First-principles data

r2SCAN+rVV10 gives SnCl₄ adsorbed on the clean C54 TiSi₂(001) surface (coverage 0.64 per nm², intact) (remark: partly dissociated, with a bond stretched by over 18%; the thin slab distorts; the surface is metastable, as it has a lower form; at best metastable, as a reacted form is lower in r2SCAN+rVV10) a minimum Cl-Ti distance between adsorbate Cl and surface Ti of 2.37 angstrom and a largest change in Sn-Cl bond length on adsorption of 0.583 angstrom.
vdW-DF2 predicts that BCl₃ adsorbed on bare Ti-terminated TiN(111) (coverage 1.08 per nm², intact) (remark: at best metastable, as a reacted form is lower in r2SCAN+rVV10) has a minimum Cl-Ti distance between adsorbate Cl and surface Ti of 2.56 angstrom.
r2SCAN+rVV10 predicts that WCl₆ on clean anatase TiO₂(101) (coverage 0.86 per nm², intact) (remark: at best metastable, as a reacted form is lower in r2SCAN+rVV10) has a minimum Cl-Ti distance between adsorbate Cl and surface Ti of 2.92 angstrom and a largest change in W-Cl bond length on adsorption of -0.039 angstrom.